DFT results

## BaCuSi(210) surface in #198
GGA-PBEsol results
E_surf: 0.83 J m-2

## Zr3GeO8(001) surface in #121
r²SCAN results
E_surf: 1.34 J m-2

## Mn6Ni16Si7 in Fm-3m, (100) surface
r²SCAN results
E_surf: 2.30 J m-2

## Li2Nb4O11(311) surface in #15
r²SCAN results
E_surf: 0.91 J m-2

## MoGaB(170) surface in #63
r²SCAN results
E_surf: 1.77 J m-2

## YAuS2(01-15) surface in #166
r²SCAN results
E_surf: 0.51 J m-2

## Y2AgGa(211) surface in #225
r²SCAN results
E_surf: 1.25 J m-2

## NiPd3(0001) surface in #164
r²SCAN results
E_surf: 1.32 J m-2

## Ca2Sn5Te8(001) surface in #123
r²SCAN results
E_surf: 0.13 J m-2

## pre-perovskite lead titanate(100) surface in #87
r²SCAN results
E_surf: 0.53 J m-2

## V2ReN3(10-11) surface in #187
r²SCAN results
E_surf: 1.66 J m-2

## CdAl12Sn5O24(100) surface in #6
r²SCAN results
remark: may be polar
E_surf: 1.00 J m-2